Simulation summary

[rev-vdW-DF2] CH3CCHC adsorbed on Co(0001): shortest bond from adsorbate C to surface Co = 1.83 Å, longest C-C bond length within the adsorbate = 1.52 Å, longest C-H bond length within the adsorbate = 1.12 Å